Within HSE06 momentum matrix elements and transition energies, Hg in Al17Ga13In6N36 is found to have a radiative capture coefficient for electrons of 0.421 10⁻¹³ cm³/s.
Within HSE06 momentum matrix elements and transition energies, Li paired with O in GaN is found to have a radiative capture coefficient for electrons of 0.327 10⁻¹³ cm³/s.
C in Al6Ga30N36 was studied in HSE06 momentum matrix elements and transition energies, where its radiative capture coefficient for electrons equals 0.564 10⁻¹³ cm³/s.
Within HSE06 momentum matrix elements and transition energies, GaN doped with mercury is found to have a radiative capture coefficient for electrons of 0.625 10⁻¹³ cm³/s.
Al22Ga9In5N36 doped with carbon was studied in HSE06 momentum matrix elements and transition energies, where its radiative capture coefficient for electrons equals 0.257 10⁻¹³ cm³/s.
C paired with Si in Al26Ga10N36 was studied in HSE06 momentum matrix elements and transition energies, where its radiative capture coefficient for electrons equals 4.76 10⁻¹³ cm³/s.